crystal & space group & case & method & remark & result \\
\hline
La4YAu5 & P4/mmm & (101) surface, 14.4 Å film & GGA-PBEsol & - & DOS within ~0.2 eV of E$_{F}$ 0.832 states/eV per atom \\
(100) tetragonal triiron aluminide surface & I4/mmm, tetragonal & 6.0 Å film & SevenNet-0 (machine-learned potential) & - & specific surface energy 2.0 J/m^2 \\
monoclinic SrZnF$_{5}$ & C2/c, monoclinic & La-on-Sr substitution (LaSr), 1 in 4 & GGA-PBEsol & - & substitutional energy -4.9 eV \\
tetragonal MgLa$_{14}$Bi & P4/mmm, tetragonal & neutral Bi-on-La antisite (BiLa) (site 4 of 5), 32-atom cell & r²SCAN+D3(BJ)+SOC & - & DOS within ~0.4 eV of E$_{F}$ 1.326 states/eV per atom \\
(101) tetragonal Y$_{4}$ScAg$_{5}$ surface & P4/mmm, tetragonal & 10.3 Å film & DFT-LDA & doubtful: it includes the strain energy of another functional's geometry & specific surface energy 1.5 J/m^2 \\
orthorhombic Pb$_{7}$S$_{5}$SeTe & Imm2, orthorhombic & neutral Se interstitial ($\mathrm{Se_{i}}$), 28-atom cell, from the pure elements & SCAN & doubtful: it includes the strain energy of another functional's geometry & E$_{form}$ 1.0 eV \\
triclinic HgZnCd$_{3}$STe$_{4}$ & P1, triclinic & - & Stillinger-Weber (force field) & - & mixing energy relative to HgZn$_{4}$STe$_{4}$ and HgCd$_{4}$STe$_{4}$ in the I-4 structure 4.038 meV per atom \\
WTiMo2Se8 & Imm2 & Vac_Mo× center, 24-atom cell, from the pure elements & HSE06 hybrid DFT & doubtful: it includes the strain energy of another functional's geometry & E$_{form}$ 5.5 eV \\
trigonal Sn$_{2}$PtSe$_{6}$ & P-31m, trigonal & - & rVV10 & - & elastic stiffness c13 20.73 GPa; elastic stiffness c33 30.32 GPa; elastic stiffness c44 7.99 GPa; Poisson's ratio (Hill) 0.287 \\
Zr2VFe3 & R-3m & - & TM & doubtful & DOS within ~0.4 eV of E$_{F}$ 0.910 states/eV per atom; spin polarization near the Fermi level -16.90 %; largest local magnetic moment (spin contribution) 1.003 Bohr magnetons \\
Pt3S2Se2Te2 & C2/m & (110) surface, 11.0 Å film & HSE06 hybrid DFT & - & computed E$_{g}$ 0.0 eV \\
(110) monoclinic distrontium divanadate surface & C2/m, monoclinic & 5.9 Å film & LDA+U & - & EA 2.7 eV \\
(100) tetragonal MoCoGa surface & I4mm, tetragonal & 11.0 Å film & PET-OMat-S (machine-learned potential) & - & specific surface energy 2.4 J/m^2 \\
trigonal InAl$_{3}$PAs$_{3}$ & P3m1, trigonal & neutral As vacancy (VAs) (site 4 of 6), 48-atom cell & HSE06 hybrid DFT & - & computed widest gap in the density of states around E$_{F}$ 0.327 eV; computed gap between the highest occupied and lowest unoccupied levels 0.000 eV; largest local magnetic moment (spin contribution) 0.079 Bohr magnetons \\
half-Heusler TiPtGe & F-43m & - & RS-DDH & - & computed widest gap in the density of states around E$_{F}$ 1.312 eV; computed gap between the highest occupied and lowest unoccupied levels 1.312 eV \\
orthorhombic NbV$_{4}$Ru & Amm2, orthorhombic & - & PET-OMAD-S (machine-learned potential) & - & formation energy per atom -0.2 eV atom⁻¹ \\
RuAs3 & P-1 & (001) surface, 11.6 Å film & GGA-PBEsol & - & specific surface energy 1.3 J/m^2 \\
tetragonal Nb$_{3}$B$_{2}$ & P4/mbm, tetragonal & Ga-on-Nb substitution (GaNb) (12-fold site), 1 in 18 & r2SCAN meta-GGA & - & substitutional energy 0.8 eV \\
rhombohedral V$_{3}$Mo$_{2}$ & R-3m, rhombohedral & - & HSE06 hybrid DFT & - & DOS within ~0.2 eV of E$_{F}$ 0.654 states/eV per atom \\
monoclinic Co$_{3}$AgCu & Pm, monoclinic & - & GAM & - & DOS within ~0.4 eV of E$_{F}$ 1.059 states/eV per atom; spin polarization near the Fermi level -74.95 %; largest local magnetic moment (spin contribution) 1.884 Bohr magnetons \\
orthorhombic TaIrSi & Pnma, orthorhombic & Ag-on-Ta substitution (AgTa), 1 in 8 & r²SCAN+rVV10 & - & DOS within ~0.4 eV of E$_{F}$ 0.367 states/eV per atom \\
MgIn2Po4 & I-4 & Na substituting for Mg, 1 in 5 & r²SCAN+SOC & doubtful: it includes the strain energy of another functional's geometry & substitutional energy 0.2 eV \\
SrInSn4 & Immm & - & rVV10 & - & DOS within ~0.2 eV of E$_{F}$ 0.412 states/eV per atom \\
ferroelectric α-dipotassium tetrabromozincate & - & - & DD-RSH-CAM & - & computed widest gap in the density of states around E$_{F}$ 6.966 eV; computed gap between the highest occupied and lowest unoccupied levels 6.966 eV \\